DFT results

We ran transition-state theory on rev-vdW-DF2//r2SCAN+rVV10 (no better than guessing on published processes) on the initial uptake of bis(ethylcyclopentadienyl)ruthenium after the inhibitor butyltrihydroxysilane (100 Pa; a layer with a one-molecule gap in each cell wherever it stays) on clean TiN(100) slab versus an a-Si₃N₄ slab with mixed termination (4.3 NH₂ + 4.3 NH per nm²) (p_precursor = 10 Pa) (remark: this method missed its lab check on sticking probabilities; first steps on ideal surfaces, not a film's selectivity; one patch of a glass that a learned potential made; the slab has a lower form; this approach missed its lab check on selectivity; uptake on Si3N4 may be too high; uptake on TiN(100) may be too low) and found that its log10 of the uptake rate on TiN(100) over that on Si₃N₄ at 250 °C is -41.2 and its log10 of the uptake rate on TiN(100) over that on Si₃N₄ at 350 °C is -35.3.

When Mg2Ir5GaB2 (space group P4/mbm) (r2SCAN structure) is calculated with r2SCAN with spin–orbit coupling, the (ρ₀λ)_a, constant mean free path is 30.0 ×10⁻¹⁶ Ω m², the (ρ₀λ)_c, constant mean free path is 11.5 ×10⁻¹⁶ Ω m² and the ρ×λ figure of merit (constant mean free path, from the isotropic average of the conductivity tensor) is 19.5 ×10⁻¹⁶ Ω m².

When a Cl atom (in Cl3Hf; bonded to Hf; Cl-Hf 2.30 Å) of reacted HfCl4 (split into Cl3Hf (on Al and O) and Cl (on Al)) on bare amorphous Al2O3 (coverage 0.90 per nm²) is calculated with r2SCAN ΔSCF on r2SCAN+rVV10 geometries (remark: not checked against measurements; one small patch, and a learned potential made the glass; other products may be lower), the Cl 2p3/2 core-level shift (CLS) from the line of Cl bound to Hf in gas-phase HfCl₄ is -0.68 eV, the initial-state contribution to the Cl 2p3/2 core-level shift relative to Cl bonded to Hf in gas-phase HfCl₄ is 0.07 eV and the Cl 2p3/2 BE shift due to final-state effects, referenced to Cl bound to Hf in HfCl₄ vapor is -0.75 eV.

When interstitial S (Sᵢ) diffusion in nickel monosilicide (space group Pnma) (between jumps S replaces a lattice Ni and forces it out, taken at the rate-limiting saddle for 3D migration, where S adjoins 3 Ni and 3 Si and host Ni lies off the regular sites) is calculated with r²SCAN, the nearest S–Ni separation is 2.08 angstrom, the nearest S–Si separation is 2.13 angstrom, the distance from S to the nearest ideal Ni lattice site (vacant) is 1.06 angstrom and the S jump distance is 2.09 angstrom.

When an N atom (bonded to 2 C and Mg; one of 4 alike) of gaseous bis(N,N'-diisopropylacetamidinato)magnesium (Mg(iPr-amd)2) (molecule in vacuo) is calculated with r2SCAN ΔSCF on r2SCAN+rVV10 geometries (remark: its lab check passed, but lacked some of these elements), the N 1s ionization potential (IP, relative to vacuum, aligned to one experimental line) is 402.61 eV, the ΔE_B(N 1s) relative to N bound to 3 H in NH₃(g) is -2.91 eV, the N 1s BE shift, initial-state part (reference: N bonded to 3 H in gas-phase NH₃) is -0.68 eV and the N 1s core-level shift minus its initial-state part, relative to N bonded to 3 H in gas-phase NH₃ is -2.23 eV.

We ran LAK + Boltzmann transport on fcc rhodium (110) surface with one adsorbed oxygen atom per cell (in-plane cell area 123 Å²) (remark: the same calculation in r2SCAN missed its lab check) and found that its diffusivity of surface scattering, 1 - p (0 if perfectly specular) is 0.610, its direction-averaged (ρ − ρ_bulk)·d per surface of a thick film is 3.62 μΩ cm nm, its dρ/d(1/t) per surface in the thick-film limit, J ∥ [1-10] is 3.07 μΩ cm nm, its dρ/d(1/t) per surface in the thick-film limit, J ∥ [001] is 4.18 μΩ cm nm, its non-specular (diffuse) scattering cross section per defect is 10.6 Å² and its rise in ρd above the clean-surface value, normalised to one defect per nm² is 0.63 μΩ cm nm.

When an In atom (bonded to 6 O; 3.93 Å from the defect) at interstitial H (charge -1; as H on metal; nearest metals Zn at 1.7 Å, In at 1.8 Å, Zn at 2.5 Å, In at 2.8 Å and Zn at 3.3 Å) in a-InZnO (In:Zn = 1:1) is calculated with LAK on r2SCAN geometries (remark: such values missed their lab check, which had only other elements; a learned potential made the glass; usually not the lowest form at this charge), the ¹¹⁵In NQCC (C_Q) is 173 MHz.

We ran PBEsol on HSE06 geometries on the model's only Si atom bonded to three O and one H in the amorphous SiO2 in a stack of compressively strained SiO₂/Si(001) (1.5% biaxial) (remark: atoms' shifts narrowly missed their lab check; one small model of the interface; the frozen core made Si's shifts 12% too large in test molecules; includes this model's interface dipole) and found that its initial-state Si 2p binding-energy shift (relative to the mean line inside the Si) is 1.07 eV.

We ran rev-vdW-DF2 on substitutional Pt at a top-layer Al site of the Al-terminated Al₃Ta(110) surface (remark: this method missed its lab check on pure metals) and found that its energy to replace one aluminum atom with platinum using the elemental solids as reservoirs is -0.66 eV and its segregation energy E_seg with respect to the same type of site at a depth of 5.3 Å (negative if this site is favoured) is 0.11 eV.

We ran HSE06 on a Ti atom occupying a Hf lattice site (Ti_Hf) in HZO (space group Pc) (ordered alloy, lowest-energy configuration for each charge state) (remark: not checked against measurements) and found that its P_min (q = 0), lowest principal value of the elastic dipole tensor P_ij (P > 0 for expansion) is -7.5 eV, its P_2 (q = 0), elastic dipole tensor eigenvalue with P_1 ≤ P_2 ≤ P_3 (positive for expansion) is -5.3 eV and its largest principal value of the elastic dipole tensor in charge state 0 (positive for lattice expansion) is -1.7 eV.

We ran HSE06 (partly with r2SCAN force constants) + T-matrix and Boltzmann transport on an interstitial Cu atom (Cuᵢ) in zinc-blende GeSi (space group F-43m) (ordered structure, +1 charge state, defect concentration 1×10²⁰ cm⁻³, 300 K, RTA, electron-phonon scattering neglected) (remark: the same calculation in r2SCAN missed its lab check on dopants that give free carriers; the real, disordered material conducts heat much less well) and found that its 50% accumulation frequency of the lattice thermal conductivity is 1.4 THz and its phonon mean-free-path threshold below which 50% of heat conduction occurs is 380 nm.

When the gas-phase reaction MoOF3 → MoF3 + O is calculated with CCSD(T)//PBE0-D3(BJ) (remark: not checked against measurements), the bond dissociation enthalpy, ΔH_298 is 579.2 kJ/mol.